First-principles data

missing O atom near the interface of amorphous HfO2 with amorphous InGaZn4O7, 1.8 Å into the amorphous HfO2 from interface 1, total charge +2, reaction: H in the O vacancy + H on a nearby anion → the vacancy + H2
functional: HISS
remark: one path at one site in one model; may include a change elsewhere in the stack; not checked against measurements
reverse energy barrier: 0.91 eV

a Si dangling bond (backed by two C and one N) near the interface of nitrided SiO2 on 4H-SiC(11-20), 0.6 Å into the 4H-SiC from interface 2, total charge -1, reaction: Si-H → H in one of that atom's back bonds
functional: r2SCAN
remark: one path at one site in one model; the bonds that change differ from those named; the same calculation in HSE06 missed its lab check
reverse energy barrier: 0.27 eV

near-interface O vacancy in Al2O3/GaN(0001), 0.8 Å into the amorphous Al2O3 from interface 1, the Ga face, (0001), of GaN against Al2O3, total charge +1, reaction: H in the O vacancy → the vacancy + H on a nearby anion
functional: HSE06
remark: one path at one site in one model; the products have a lower arrangement; not checked against measurements
reverse energy barrier: 0.74 eV
total-energy change from initial to final state: 1.67 eV

V_O near the orthorhombic Hf0.5Zr0.5O2(100)/amorphous SiO2 interface, 1.8 Å into the orthorhombic Hf0.5Zr0.5O2 from interface 1, total charge 0, reaction: the O vacancy + H2 → 2 H on its cations
functional: HSE06
remark: one path at one site in one model; an end point may not be fully relaxed; more than one step, with one saddle converged; the path dips below its end; not checked against measurements
reverse energy barrier: 1.59 eV

α-quartz SiO2(0001) slab at a geminal hydroxyl coverage of 9.7 OH/nm², etch step (*O)2SiF(OH) + HF(g) + NH3(g) → (*O)2SiF2 + H2O(g) + NH3(g) (HF replacing OH, with NH3 as the proton's relay), 1.44 nm² surface cell
functional: r2SCAN+rVV10
remark: this method missed its lab check on barriers; a higher saddle may lie on the way; the saddle covers only a later part of the step; the saddle covers only part of the step; the saddle may be that of another motion
E_a,rev (from an intermediate): 0.39 eV

missing O atom near the interface of amorphous HfO2 with amorphous In2O3, 1.6 Å into the amorphous In2O3 from interface 2, total charge 0, reaction: the O vacancy + H2 → 2 H on its cations
functional: r2SCAN+rVV10
remark: one path at one site in one model; may include a change elsewhere in the stack; not checked against measurements
reverse energy barrier: 0.78 eV

SiO2 on Si0.75Ge0.25(110) strained to Si, Si dangling bond (backed by three Si, a centre of the Pb family) near the interface, 0.9 Å into the Si0.75Ge0.25 from interface 1, total charge 0, reaction: Si• + H2 → Si-H + H
functional: RPBE
remark: one path at one site in one model; the released atom ends up bonded, not free; the products have a lower arrangement; the same calculation in HSE06 missed its lab check
reverse energy barrier: 0.54 eV

missing O atom near the interface of amorphous Al2O3 with amorphous In3GaZn2O8, 1.7 Å into the amorphous In3GaZn2O8 from interface 2, total charge +2, reaction: H in the O vacancy + H on a nearby anion → the vacancy + H2
functional: r2SCAN
remark: one path at one site in one model; may include a change elsewhere in the stack; the products have a lower arrangement; not checked against measurements
reverse energy barrier: 0.06 eV
total-energy change from initial to final state: 1.27 eV

clean Si(001)-2×1 with rebonded SB steps, reaction AsH2C(CH3)3(g) → AsHC(CH3)3* + H* (dissociative adsorption) at the two atoms of the upper terrace's last dimer (bare Si and bare Si), 4.73 nm² cell
functional: RPBE//r2SCAN+rVV10
remark: r2SCAN+rVV10 missed its lab check on barriers; a bare dimer is flat rather than buckled in some state; a structure isn't fully relaxed; the steps were kept buckled, though a level form with spins is lower in some methods
barrier for the reverse reaction: 1.43 eV

clean Si(001)-2×1, reaction GeH4(g) → GeH3* + H* (dissociative adsorption; GeH3 goes to the Si atom and H to the As atom) at the two atoms of one dimer (bare Si and bare As), 2.36 nm² cell
functional: RPBE//r2SCAN+rVV10
remark: r2SCAN+rVV10 missed its lab check on barriers; a lower path may exist; other bonds change too; the product isn't quite the equation's
barrier for the reverse reaction: 0.48 eV

Si(001)-(2×1) with all other surface sites capped by H, reaction SiH2Cl* + H* → SiH2* + HCl(g) (elimination from an adsorbed fragment; the group's Cl leaves with the other site's H) at the two atoms of one dimer (Ge-SiH2Cl and Ge-H), 2.36 nm² surface cell
functional: RPBE//r2SCAN+rVV10
remark: not checked against measurements; a lower path may exist; the path's product lies well above the lowest
E_a,rev (from adsorbed products): 0.19 eV

•Si≡Si3 defect near the Al2O3/Si(001) interface, 0.9 Å into the Si from interface 1, the upper (001) face of Si against Al2O3, total charge +1, reaction: Si-H + H in a bond of the channel → bare Si + H2
functional: r2SCAN
remark: one path at one site in one model; an end point may not be fully relaxed; more than one step, with one saddle converged; the path dips below its end; the same calculation in HSE06 missed its lab check
reverse energy barrier: 0.08 eV